Task: estimate the HSE06 + spin-orbit coupling result for holes in MgCd4S5 (space group R3m).
Answer: peak τ-scaled power factor σS²/τ at 600 K 23 ×10¹⁰ W/(m K² s) and peak τ-scaled power factor σS²/τ at 900 K 44 ×10¹⁰ W/(m K² s)

Task: estimate the r2SCAN + spin-orbit coupling result for electrons in InAl3Te4 (space group P63mc) (remark: The undoped crystal's own electrons and holes change the coefficient by 10 μV/K or more up to 10¹⁸ per cm³ at 900 K, and the second set's often at heavier doping and lower temperature too. Those values hang on the gap, and on giving electrons and holes the same relaxation time. r2SCAN usually makes a gap too narrow. HSE06 gives these bands a gap of 1.27 eV).
Answer: peak τ-scaled power factor σS²/τ at 300 K 17 ×10¹⁰ W/(m K² s), peak τ-scaled power factor σS²/τ at 600 K 48 ×10¹⁰ W/(m K² s) and peak τ-scaled power factor σS²/τ at 900 K 75 ×10¹⁰ W/(m K² s)

Q: What does HSE06 + spin-orbit coupling give for free carriers (electrons) in Sr3In4Pb (space group Cmcm)?
A: The peak τ-scaled power factor σS²/τ at 600 K is 2.5 ×10¹⁰ W/(m K² s) and the peak τ-scaled power factor σS²/τ at 900 K is 3.1 ×10¹⁰ W/(m K² s).

Task: estimate the r2SCAN + spin-orbit coupling result for holes in Sr4Ti5Si4O22 (space group C2/m) (remark: The holes are so heavy that they may hop rather than move in bands, which the calculation assumes).
Answer: peak τ-scaled power factor σS²/τ at 900 K 5.1 ×10¹⁰ W/(m K² s)

Task: estimate the HSE06 + spin-orbit coupling result for holes in B1 LaN.
Answer: largest ratio of power factor to scattering time at 300 K with a thermopower of at least 100 μV/K in magnitude 21 ×10¹⁰ W/(m K² s)

Q: What does HSE06 + spin-orbit coupling give for holes in BiAsSe3 (space group P21/m)?
A: The largest ratio of power factor to scattering time at 600 K with a thermopower of at least 100 μV/K in magnitude is 23 ×10¹⁰ W/(m K² s).

Task: estimate the HSE06 + spin-orbit coupling result for holes in GeSb2Se4 (space group R-3m).
Answer: peak τ-scaled power factor σS²/τ at 900 K 78 ×10¹⁰ W/(m K² s)

Q: What does HSE06 + spin-orbit coupling give for free carriers (electrons) in SrPd3O4 (space group Pm-3n)?
A: The peak τ-scaled power factor σS²/τ at 300 K is 2.8 ×10¹⁰ W/(m K² s), the peak τ-scaled power factor σS²/τ at 600 K is 7.6 ×10¹⁰ W/(m K² s) and the peak τ-scaled power factor σS²/τ at 900 K is 13 ×10¹⁰ W/(m K² s).

Task: estimate the HSE06 + spin-orbit coupling result for free carriers (electrons) in huttonite (ThSiO4) (remark: The electrons are so heavy that they may hop rather than move in bands, which the calculation assumes).
Answer: peak τ-scaled power factor σS²/τ at 300 K 6.4 ×10¹⁰ W/(m K² s), peak τ-scaled power factor σS²/τ at 600 K 7.5 ×10¹⁰ W/(m K² s) and peak τ-scaled power factor σS²/τ at 900 K 7.1 ×10¹⁰ W/(m K² s)

Task: estimate the HSE06 + spin-orbit coupling result for holes in CuMg2AlSe4 (space group I-42m).
Answer: largest ratio of power factor to scattering time at 300 K with a thermopower of at least 100 μV/K in magnitude 11 ×10¹⁰ W/(m K² s)

Task: estimate the r2SCAN + spin-orbit coupling result for holes in Ge4TeSe3 (space group Pmn21) (remark: The undoped crystal's own electrons and holes change the coefficient by 10 μV/K or more up to 10¹⁸ per cm³ at 600 K and up to 10¹⁹ at 900 K, and the second set's often at heavier doping and lower temperature too. Those values hang on the gap, and on giving electrons and holes the same relaxation time. r2SCAN usually makes a gap too narrow. HSE06 gives these bands a gap of 0.81 eV).
Answer: peak τ-scaled power factor σS²/τ at 900 K 110 ×10¹⁰ W/(m K² s)

Q: What does HSE06 + spin-orbit coupling give for holes in Ag2CdSnS4 (space group Pm)?
A: The peak τ-scaled power factor σS²/τ at 300 K is 5.5 ×10¹⁰ W/(m K² s), the peak τ-scaled power factor σS²/τ at 600 K is 16 ×10¹⁰ W/(m K² s) and the peak τ-scaled power factor σS²/τ at 900 K is 30 ×10¹⁰ W/(m K² s).

Q: What does HSE06 + spin-orbit coupling give for free carriers (electrons) in maricite-type AgMgVO4?
A: The largest ratio of power factor to scattering time at 300 K with a thermopower of at least 100 μV/K in magnitude is 4.5 ×10¹⁰ W/(m K² s).

Task: estimate the HSE06 + spin-orbit coupling result for free carriers (electrons) in In6Se7 (space group P21/m).
Answer: largest ratio of power factor to scattering time at 600 K with a thermopower of at least 100 μV/K in magnitude 17 ×10¹⁰ W/(m K² s)

Q: What does r2SCAN + spin-orbit coupling give for holes in Na3H5Se4O16 (space group P-1) (remark: The holes are so heavy that they may hop rather than move in bands, which the calculation assumes)?
A: The peak τ-scaled power factor σS²/τ at 600 K is 4.9 ×10¹⁰ W/(m K² s) and the peak τ-scaled power factor σS²/τ at 900 K is 4.9 ×10¹⁰ W/(m K² s).

Q: What does r2SCAN + spin-orbit coupling give for free carriers (electrons) in Ta3AlC2 (space group P63/mmc) (remark: The undoped crystal's own electrons and holes change the coefficient by 10 μV/K or more up to 10²⁰ per cm³ at 300 K, up to 10²¹ at 600 K and up to 10²¹ at 900 K, and the second set's often at heavier doping and lower temperature too. Those values hang on the overlap, and on giving electrons and holes the same relaxation time. r2SCAN can close a real gap. HSE06 gives these bands no gap)?
A: The peak τ-scaled power factor σS²/τ at 300 K is 13 ×10¹⁰ W/(m K² s), the peak τ-scaled power factor σS²/τ at 600 K is 34 ×10¹⁰ W/(m K² s) and the peak τ-scaled power factor σS²/τ at 900 K is 40 ×10¹⁰ W/(m K² s).

Q: What does HSE06 + spin-orbit coupling give for holes in double perovskite Ba2YBiO6?
A: The peak τ-scaled power factor σS²/τ at 300 K is 41 ×10¹⁰ W/(m K² s), the peak τ-scaled power factor σS²/τ at 600 K is 74 ×10¹⁰ W/(m K² s) and the peak τ-scaled power factor σS²/τ at 900 K is 90 ×10¹⁰ W/(m K² s).

Task: estimate the HSE06 + spin-orbit coupling result for holes in ε-InSe (space group P-6m2).
Answer: peak τ-scaled power factor σS²/τ at 900 K 22 ×10¹⁰ W/(m K² s)

Task: estimate the HSE06 + spin-orbit coupling result for free carriers (electrons) in IrS2 (space group Pnma).
Answer: peak τ-scaled power factor σS²/τ at 300 K 5.6 ×10¹⁰ W/(m K² s), peak τ-scaled power factor σS²/τ at 600 K 16 ×10¹⁰ W/(m K² s) and peak τ-scaled power factor σS²/τ at 900 K 23 ×10¹⁰ W/(m K² s)

Task: estimate the HSE06 + spin-orbit coupling result for holes in RbKS (space group Pnma).
Answer: peak τ-scaled power factor σS²/τ at 300 K 7.3 ×10¹⁰ W/(m K² s), peak τ-scaled power factor σS²/τ at 600 K 12 ×10¹⁰ W/(m K² s) and peak τ-scaled power factor σS²/τ at 900 K 12 ×10¹⁰ W/(m K² s)

Task: estimate the HSE06 + spin-orbit coupling result for holes in LuNbO4 (space group C2/m) (remark: The holes are so heavy that they may hop rather than move in bands, which the calculation assumes).
Answer: peak τ-scaled power factor σS²/τ at 300 K 16 ×10¹⁰ W/(m K² s), peak τ-scaled power factor σS²/τ at 600 K 24 ×10¹⁰ W/(m K² s) and peak τ-scaled power factor σS²/τ at 900 K 28 ×10¹⁰ W/(m K² s)

Task: estimate the HSE06 + spin-orbit coupling result for free carriers (electrons) in BaCa6V4O17 (space group R-3m) (remark: The electrons are so heavy that they may hop rather than move in bands, which the calculation assumes).
Answer: peak τ-scaled power factor σS²/τ at 300 K 3.9 ×10¹⁰ W/(m K² s), peak τ-scaled power factor σS²/τ at 600 K 2.7 ×10¹⁰ W/(m K² s) and peak τ-scaled power factor σS²/τ at 900 K 2.2 ×10¹⁰ W/(m K² s)

Q: What does HSE06 + spin-orbit coupling give for holes in alpha-AgSbS2 (space group C2/c)?
A: The peak τ-scaled power factor σS²/τ at 300 K is 23 ×10¹⁰ W/(m K² s), the peak τ-scaled power factor σS²/τ at 600 K is 39 ×10¹⁰ W/(m K² s) and the peak τ-scaled power factor σS²/τ at 900 K is 46 ×10¹⁰ W/(m K² s).

Task: estimate the HSE06 + spin-orbit coupling result for holes in Cu2MgSiSe4 (space group I-42m).
Answer: peak τ-scaled power factor σS²/τ at 300 K 12 ×10¹⁰ W/(m K² s), peak τ-scaled power factor σS²/τ at 600 K 44 ×10¹⁰ W/(m K² s) and peak τ-scaled power factor σS²/τ at 900 K 76 ×10¹⁰ W/(m K² s)